Calculated properties

Formula  Symmetry  measured  Theory  Shear modulus [GPa]  Young's modulus [GPa]  Poisson ratio  Density [g/cm³]  Hydrostatic bulk modulus [GPa]  Universal anisotropy index
potassium bromide (KBr)  Pm-3m  bulk modulus = 17 GPa (CsCl structure, high-pressure phase, equation-of-state fit extrapolated to zero pressure, high-pressure X-ray diffraction); KBr (NaCl type, Fm-3m): density = 2.75 g/cm³ (293 K, X-ray); KBr (cubic, Fm-3m): Young's modulus = 26.9 GPa (single crystal); KBr (rock salt, Fm-3m): Poisson's ratio = 0.276 (single crystal, 300 K, Hill average of single-crystal constants, ultrasonic pulse); KBr (rocksalt, Fm-3m): shear modulus = 7.2 GPa  r2SCAN+rVV10  11.9  30.1  0.26  3.25  21.1  1.2
Y2Ni4Ga3Si  P-4m2  -  DFT (r2SCAN)  45.6  122  0.34  6.88  127  0.79
BeZn3S4  I-42m  -  DFT (r2SCAN)  42.2  108  0.28  3.81  82.9  0.70
Ca2SrP2  P-3m1  -  r2SCAN+rVV10  25.6  64.6  0.26  2.69  43.6  0.84
Ni3CaSi2  P6/mmm  -  DFT (r2SCAN)  77.3  196  0.27  5.46  137  0.29
Sn4Ga3ZnBa2  P-4m2  -  DFT (r2SCAN)  23.3  60.1  0.29  6.32  47.6  0.70
SrSiN2  I-42d  -  DFT (r2SCAN)  76.5  195  0.28  4.54  139  1.1
MoAlLaO6  P312  -  DFT (r2SCAN)  54.7  146  0.34  5.19  146  1.6
MgMo6Te6  C2/m  -  r2SCAN+rVV10  20.0  51.0  0.27  6.91  29.0  6.1
PdZr2Sc  I4/mmm  -  DFT (r2SCAN)  43.6  114  0.31  6.72  99.9  0.33
InGd2Ge2  P4/mbm  -  DFT (r2SCAN)  37.4  95.1  0.27  8.18  68.3  0.75
Pt3Fe2V  P4/mmm  -  DFT (r2SCAN)  113  291  0.29  14.9  230  0.65